Calculated properties

| crystal | system | theory | remark | electron affinity (vertical) [eV] | E(neutral) − E(anion) at the anion's equilibrium geometry [eV] |
|---|---|---|---|---|---|
| gaseous ReO3(OMe) | name: methoxotrioxorhenium | ωB97M-V//ωB97X-D3(BJ) | not checked against measurements; unsure, as CCSD(T) disagrees | 0.94 | 2.39 |